Relaxed structures from a DFT study of a free-standing 1.08 nm thick (0001) film of Os (P63/mmc); 5 atomic layers, with 7.7 Cl atoms/nm² adsorbed in an ordered layer on the top face

They can include metastable forms, forms that only their symmetry keeps from distorting, and reference structures, such as a clean host or a free molecule. Many lattices were held, and may come from another functional.

A film (1 Cl and 10 Os atoms), relaxed in PBEsol:
11
Lattice="4.1108 2.3734 0 -1.3703 2.3734 0 0 0 23.6" pbc="T T F"
Os 1.426 0.823 7.573
Os 2.788 3.192 7.569
Os 0.048 1.61 9.632
Os 2.792 1.612 9.635
Os 1.426 0.823 11.806
Os 2.789 3.192 11.799
Os 0.048 1.61 13.973
Os 2.79 1.611 13.992
Os 1.394 0.804 16.032
Os 2.79 3.193 16.041
Cl 0.263 0.152 18.031

A film (1 Cl and 10 Os atoms), relaxed in r2SCAN:
11
Lattice="4.1108 2.3734 0 -1.3703 2.3734 0 0 0 23.6" pbc="T T F"
Os 2.789 3.192 7.548
Os 1.424 0.822 7.55
Os 0.047 1.609 9.611
Os 2.789 1.61 9.616
Os 1.42 0.82 11.8
Os 2.784 3.189 11.794
Os 0.044 1.607 13.98
Os 2.782 1.606 14
Os 1.38 0.796 16.042
Os 2.785 3.19 16.046
Cl 0.308 0.178 18.094

A film (1 Cl and 10 Os atoms), relaxed in PBEsol:
11
Lattice="4.1108 2.3734 0 -1.3703 2.3734 0 0 0 23.6" pbc="T T F"
Os 0.05 3.193 7.54
Os 2.797 3.196 7.539
Os 0.051 1.611 9.601
Os 1.421 3.984 9.602
Os 0.048 3.192 11.773
Os 2.802 3.199 11.775
Os 1.426 3.987 13.936
Os 0.048 1.609 13.961
Os 0.089 3.215 15.999
Os 2.784 3.189 16.005
Cl 1.215 3.865 18.019

A film (1 Cl and 10 Os atoms), relaxed in r2SCAN:
11
Lattice="4.1108 2.3734 0 -1.3703 2.3734 0 0 0 23.6" pbc="T T F"
Os 0.056 3.196 7.517
Os 2.796 3.196 7.515
Os 0.054 1.613 9.581
Os 1.426 3.987 9.58
Os 0.055 3.196 11.765
Os 2.804 3.2 11.771
Os 1.435 3.992 13.942
Os 0.057 1.615 13.966
Os 0.106 3.225 16.011
Os 2.792 3.194 16.008
Cl 1.148 3.827 18.094
